Calculated properties

An ordered monolayer of the alcohol C4H10O (R-OH → RO* + H*, R = butyl, H* on a surface anion) on pristine α-Al$_{2}$O$_{3}$(1$\bar{1}$02) (4.11 molecules per nm², 1 per cell) was studied in optB88-vdW on rev-vdW-DF2 geometries (remark: not checked against measurements), where its energy of reaction per attached molecule starting from the unfunctionalised substrate and the gas (negative if downhill) equals -2.25 eV.